DFT results

r²SCAN gives Ta in hcp Ru at the symmetric tilt grain boundary with boundary plane (11$\bar{2}$1) and rotation axis [1$\bar{1}$00] (Ru substitutional site, 0.7 Å off the boundary plane, 1 solute/0.84 nm²) (remark: this method missed its lab check) an impurity segregation energy with respect to the substitutional position in bulk Ru (negative = attractive) of -0.31 eV.